Computed values

Zr2FeSi2 (P4/mbm) / r²SCAN / shear modulus 94 GPa / Young's modulus 231 GPa